DFT results

Task: estimate the a fit to the RPA's screening (on r2SCAN's bands) result for BiMgO3 in R3.
Answer: inverse range of the screening 1.35 Å⁻¹